Task: estimate the r2SCAN result for tetragonal CaZn<sub>11</sub> (I4<sub>1</sub>/amd).
Answer: heat of formation -0.2 eV per atom

Task: estimate the r²SCAN+rVV10 result for a 2D sheet of monoclinic MoS<sub>4</sub>Te<sub>4</sub>W<sub>3</sub> (Cm) (1L).
Answer: heat of formation -0.5 eV per atom

Q: What does LDA give for monoclinic SSe<sub>4</sub>Te<sub>3</sub>Ti<sub>2</sub>Zr<sub>2</sub> (Pm) (remark: doubtful: it includes the strain energy of another functional's geometry)?
A: The heat of formation is -1.1 eV per atom.

Q: What does SevenNet-0 (machine-learned potential) give for TiMoN (I41md)?
A: The heat of formation is -1.0 eV per atom.